Computed values

r²SCAN+rVV10 run on tetragonal SrUP₂S₈ (P4₂/mbc, tetragonal), for T = 600 K finished: phonon frequency at 50% of cumulative κ_lat (grain size 100 nm) = 33 cm-1, phonon frequency at 90% of cumulative κ_lat (grain size 100 nm) = 76 cm-1
r2SCAN run on Gd2Ge2O7 (P41212), at 600 K finished: phonon frequency at 50% of cumulative κ_lat (grain size 100 nm) = 55 cm-1, phonon frequency at 90% of cumulative κ_lat (grain size 100 nm) = 124 cm-1
r²SCAN+rVV10 run on rhombohedral ordered Ga₀.₈Al₀.₂Sb (R3m, rhombohedral), for T = 600 K finished: phonon frequency at 50% of cumulative κ_lat (grain size 100 nm) = 56 cm-1, phonon frequency at 90% of cumulative κ_lat (grain size 100 nm) = 109 cm-1
r²SCAN+rVV10 run on tetragonal PrTeCl (P4/nmm, tetragonal), for T = 600 K finished: phonon frequency at 50% of cumulative κ_lat (grain size 100 nm) = 74 cm-1, phonon frequency at 90% of cumulative κ_lat (grain size 100 nm) = 194 cm-1
r²SCAN+U run on Li2MnSiO4 (Pmn21), at 300 K finished: phonon frequency at 50% of cumulative κ_lat (grain size 100 nm) = 93 cm-1, phonon frequency at 90% of cumulative κ_lat (grain size 100 nm) = 230 cm-1
r2SCAN run on InRuO4 (P21/c), at 300 K finished: phonon frequency at 50% of cumulative κ_lat (grain size 100 nm) = 108 cm-1, phonon frequency at 90% of cumulative κ_lat (grain size 100 nm) = 244 cm-1
r2SCAN run on trigonal BaRhSbO₆ (P312, trigonal), for T = 300 K finished: phonon frequency at 50% of cumulative κ_lat (grain size 100 nm) = 65 cm-1, phonon frequency at 90% of cumulative κ_lat (grain size 100 nm) = 227 cm-1
r2SCAN run on monoclinic YSc₅N₆ (C2/m, monoclinic), for T = 300 K finished: phonon frequency at 50% of cumulative κ_lat (grain size 100 nm) = 141 cm-1, phonon frequency at 90% of cumulative κ_lat (grain size 100 nm) = 346 cm-1
r²SCAN+U run on hexagonal Fe₂BP₃O₁₂ (P6₃/m, hexagonal), for T = 300 K finished: phonon frequency at 50% of cumulative κ_lat (grain size 100 nm) = 71 cm-1, phonon frequency at 90% of cumulative κ_lat (grain size 100 nm) = 188 cm-1
r2SCAN run on CaLa2ZrO6 (R3), at 600 K finished: phonon frequency at 50% of cumulative κ_lat (grain size 100 nm) = 54 cm-1, phonon frequency at 90% of cumulative κ_lat (grain size 100 nm) = 168 cm-1
r²SCAN+U run on trigonal Ba₃NiSn₂O₉ (P-3m1, trigonal), for T = 300 K finished: phonon frequency at 50% of cumulative κ_lat (grain size 100 nm) = 75 cm-1, phonon frequency at 90% of cumulative κ_lat (grain size 100 nm) = 259 cm-1
r2SCAN run on tetragonal ordered Ba₀.₈Ca₀.₂F₂ (I4/m, tetragonal), for T = 300 K finished: phonon frequency at 50% of cumulative κ_lat (grain size 100 nm) = 51 cm-1, phonon frequency at 90% of cumulative κ_lat (grain size 100 nm) = 122 cm-1
r²SCAN+U run on monoclinic CuFeAsO₆ (C2/c, monoclinic), for T = 300 K finished: phonon frequency at 50% of cumulative κ_lat (grain size 100 nm) = 109 cm-1, phonon frequency at 90% of cumulative κ_lat (grain size 100 nm) = 285 cm-1
r2SCAN run on orthorhombic W₂O₃(PO₄)₂ (Pnma, orthorhombic), for T = 600 K finished: phonon frequency at 50% of cumulative κ_lat (grain size 100 nm) = 74 cm-1, phonon frequency at 90% of cumulative κ_lat (grain size 100 nm) = 394 cm-1
r2SCAN run on rhombohedral La₂O₃ (R-3c, rhombohedral), for T = 300 K finished: phonon frequency at 50% of cumulative κ_lat (grain size 100 nm) = 68 cm-1, phonon frequency at 90% of cumulative κ_lat (grain size 100 nm) = 163 cm-1
r²SCAN+U run on ZnMnF6 (P-31c), at 600 K finished: phonon frequency at 50% of cumulative κ_lat (grain size 100 nm) = 69 cm-1, phonon frequency at 90% of cumulative κ_lat (grain size 100 nm) = 240 cm-1
r²SCAN+U run on Co2Si(P2O7)2 (C2/c), at 600 K finished: phonon frequency at 50% of cumulative κ_lat (grain size 100 nm) = 70 cm-1, phonon frequency at 90% of cumulative κ_lat (grain size 100 nm) = 539 cm-1
r2SCAN run on alpha-PbO2-type SnO₂ (Pbcn, orthorhombic), for T = 300 K finished: phonon frequency at 50% of cumulative κ_lat (grain size 100 nm) = 116 cm-1, phonon frequency at 90% of cumulative κ_lat (grain size 100 nm) = 290 cm-1
r²SCAN+U run on Bi2CoRuO8 (Cmmm), at 600 K finished: phonon frequency at 50% of cumulative κ_lat (grain size 100 nm) = 85 cm-1, phonon frequency at 90% of cumulative κ_lat (grain size 100 nm) = 192 cm-1
r2SCAN run on antiperovskite Ca₃SbN, for T = 300 K finished: phonon frequency at 50% of cumulative κ_lat (grain size 100 nm) = 117 cm-1, phonon frequency at 90% of cumulative κ_lat (grain size 100 nm) = 308 cm-1
r2SCAN run on Cu2ZnSnSe3S (P1), at 300 K finished: phonon frequency at 50% of cumulative κ_lat (grain size 100 nm) = 45 cm-1, phonon frequency at 90% of cumulative κ_lat (grain size 100 nm) = 84 cm-1
r²SCAN+U run on rhombohedral NiCr₂TiO₆ (R3, rhombohedral), for T = 300 K finished: phonon frequency at 50% of cumulative κ_lat (grain size 100 nm) = 128 cm-1, phonon frequency at 90% of cumulative κ_lat (grain size 100 nm) = 258 cm-1
r2SCAN run on Zn2MnS3 (Cc), at 300 K finished: phonon frequency at 50% of cumulative κ_lat (grain size 100 nm) = 64 cm-1, phonon frequency at 90% of cumulative κ_lat (grain size 100 nm) = 136 cm-1
r2SCAN run on orthorhombic CdBeSe₂ (Pmc2₁, orthorhombic), for T = 300 K finished: phonon frequency at 50% of cumulative κ_lat (grain size 100 nm) = 56 cm-1, phonon frequency at 90% of cumulative κ_lat (grain size 100 nm) = 154 cm-1
r²SCAN+rVV10 run on ScBr3 (R-3), at 300 K finished: phonon frequency at 50% of cumulative κ_lat (grain size 100 nm) = 41 cm-1, phonon frequency at 90% of cumulative κ_lat (grain size 100 nm) = 114 cm-1
r2SCAN run on Sc3AlO6 (Cmc21), at 600 K finished: phonon frequency at 50% of cumulative κ_lat (grain size 100 nm) = 103 cm-1, phonon frequency at 90% of cumulative κ_lat (grain size 100 nm) = 384 cm-1
r2SCAN run on rhombohedral BiCd₂SbO₆ (R3, rhombohedral), for T = 300 K finished: phonon frequency at 50% of cumulative κ_lat (grain size 100 nm) = 52 cm-1, phonon frequency at 90% of cumulative κ_lat (grain size 100 nm) = 272 cm-1
r2SCAN run on orthorhombic In₂CrTeO₈ (Cmmm, orthorhombic), for T = 600 K finished: phonon frequency at 50% of cumulative κ_lat (grain size 100 nm) = 102 cm-1, phonon frequency at 90% of cumulative κ_lat (grain size 100 nm) = 267 cm-1
r2SCAN run on orthorhombic Cr₃C₂ (Pnma, orthorhombic), for T = 600 K finished: phonon frequency at 50% of cumulative κ_lat (grain size 100 nm) = 148 cm-1, phonon frequency at 90% of cumulative κ_lat (grain size 100 nm) = 286 cm-1
r2SCAN run on spinel ZnIn₂O₄, for T = 600 K finished: phonon frequency at 50% of cumulative κ_lat (grain size 100 nm) = 75 cm-1, phonon frequency at 90% of cumulative κ_lat (grain size 100 nm) = 181 cm-1
r²SCAN+rVV10 run on monoclinic CrNbSe₄S (P2₁/m, monoclinic), for T = 600 K finished: phonon frequency at 50% of cumulative κ_lat (grain size 100 nm) = 61 cm-1, phonon frequency at 90% of cumulative κ_lat (grain size 100 nm) = 127 cm-1
r²SCAN+U run on monoclinic CuZnCoF₆ (C2/c, monoclinic), for T = 300 K finished: phonon frequency at 50% of cumulative κ_lat (grain size 100 nm) = 71 cm-1, phonon frequency at 90% of cumulative κ_lat (grain size 100 nm) = 204 cm-1